HSE06 at r²SCAN's lattice run on HfZrO₄ (Pc, #7), complex formed by a Ga-for-Hf substitution and H in an interstitial position (Ga_Hf–Hᵢ), polar orthorhombic phase, Hf and Zr in alternate (001) planes, charge 0, C1 symmetry, local vibrational mode: the 2nd highest of 2, a bend or wag of H across its bond to O finished: ω_harm = 1111 cm-1
r2SCAN run on amorphous InGaZnO₄ quenched at 270 K/ps, O atom (bonded to 3 In and 1 Zn; 3.05 Å from the defect) at an O vacancy holding one H (charge +1; as H on metal; the missing O was bonded to 2 In and 2 Zn; nearest metals Zn at 1.7 Å, Zn at 2.0 Å, In at 2.1 Å, In at 3.0 Å and In at 3.5 Å) (remark: not checked against measurements; a learned potential made the glass; without the cell's charged background, about 0.2 eV higher per unit of positive charge; with the core hole its sign may differ) finished: initial-state chemical shift of the O 1s binding energy from its mean in the defect-free film = 0.15 eV, defect-induced initial-state shift in the O 1s binding energy of the same atom = -0.02 eV
transition-state theory on HSE06-D3(BJ)//r²SCAN+rVV10 run on amorphous WO3 with 4.1 OH per nm² (a model of tungsten's native oxide), reaction O-H* + HfCpCl3 → O-Hf(C5H5)Cl2* + HCl (HfCpCl3 = trichloro(cyclopentadienyl)hafnium), 1.46 nm² cell, gas at 10 Pa (remark: r2SCAN+rVV10 missed its lab check on sticking probabilities; a lower path may exist; one patch of a glass that a learned potential made) finished: kB T² d ln k/dT for the reaction from the adsorbed state at 250 °C = 0.60 eV, log k (base 10, k in s⁻¹) for the surface reaction from the adsorbed state at 250 °C = 5.7, common logarithm of the rate coefficient for the reverse process (per second) at 250 °C = 10.8, log10 γ (γ = reaction probability per collision) at 250 °C = -0.7
r²SCAN+rVV10 run on bare (010) surface of NiSi (space group Pnma, b < a and b < c), Cl atom (bonded to Si of the surface) of reacted TiCl4 (split into Cl3Ti (on Ni and Si) and Cl (on Si)), surface concentration Γ = 0.89 nm⁻² (remark: the thin slab distorts; the surface is metastable, as it has a lower form; other products may be lower) finished: adsorbate–surface Cl–Si bond length = 2.10 Å, perpendicular height above the outermost heavy atom of the adsorbate-free substrate = 2.0 Å
LDA run on antipolar orthorhombic (Pbca) ZrO2, clamped to the polar phase's (001) plane at 0% biaxial strain, in its own lowest orientation (remark: not checked against measurements) finished: energy relative to the polar orthorhombic Pca2_1 film = -13.0 meV per formula unit
r²SCAN on r²SCAN+rVV10 geometries run on bare (110)-oriented surface of rutile-structured TiO₂, N atom (in C2H6N; bonded to 2 C, and to Ti of the surface) of the adsorbed product of the step SiMe3(NMe2) → SiMe3* + NMe2*, surface concentration Γ = 0.87 nm⁻² (remark: the product may have lower forms) finished: ground-state QTAIM charge of N = -1.19 e, net Bader charge of the core-ionized nitrogen atom, core-hole charge included = -1.17 e, Bader electrons gained by the adsorbate upon core-hole creation (overestimates the charge transfer) = 0.46
r2SCAN run on Cr3Si-type Zr₃Hg, geometry optimized at the r²SCAN level finished: G/A (ballistic) across (001) = 0.446 ×10¹⁵ S/m², G/A (ballistic) across (110) = 0.459 ×10¹⁵ S/m², G/A (ballistic) across (111) = 0.462 ×10¹⁵ S/m²
ωB97M-V//ωB97X-D3(BJ) run on the gas-phase dissociative ionization e⁻ + TaCl5(NCMe) → TaCl5 + MeCN⁺ + 2 e⁻, NCMe: acetonitrile (remark: not checked against measurements) finished: thermochemical threshold Eth(0 K) = 12.73 eV
r²SCAN+rVV10//rev-vdW-DF2 run on *Ta(CH₃)Cl → *TaCl + *CH₃ on the Al-terminated (110) facet of Al₃Ta (remark: the same calculation in rev-vdW-DF2 missed its lab check; the saddle has no imaginary mode on a rigid slab) finished: forward barrier Ea,fwd, referenced to the adsorbed reactant = 0.81 eV
LDA run on anatase TiO2 with 1 La for Ti and 1 interstitial Li in 8 formula units, lowest arrangement found, stress-free, space group P1, the ideal anatase cell's axes a ≤ b (remark: not checked against measurements; includes local shifts around the defects) finished: site-averaged Ti polar displacement δa = 0.016 Å, average polar shift of Ti in the b direction = 0.022 Å, c component of the average Ti polar displacement = 0.071 Å
PBE0-D3(BJ)/SMD//B3LYP-D4 with 12 explicit outer waters run on substitution step from [MoO₃(OH)]⁻ to [MoO₃(C₆H₅O)]⁻ in water (C₆H₆O consumed, H₂O released), ligand, in any protonation state: phenolate (remark: not checked against measurements, and ωB97M-V/SMD's mean absolute error on binding constants is 1.8 log units) finished: decimal logarithm of the equilibrium constant K at 25 °C = -2.1
optB88-vdW//rev-vdW-DF2 run on CH₃CCH adsorbed on the mixed aluminum/nickel-terminated (110) face of NiAl already carrying 12.8 aluminum adatoms per square nanometer, lateral cell area: 0.94 nm² (remark: the same calculation in rev-vdW-DF2 missed its lab check on clean surfaces) finished: E_ads (negative if bound) = -1.81 eV, change in adsorption energy relative to the clean surface (positive = weaker binding) = 0.13 eV